DFT results

r2SCAN+U run on magnesium nickel tantalum oxide (Mg2Ni2Ta2O9) in #165, (0001) slab finished: surface formation energy = 1.18 J/m²
r2SCAN+rVV10 run on rubidium strontium bromide (Rb2SrBr4) in #55, (130) slab finished: surface formation energy = 0.29 J/m²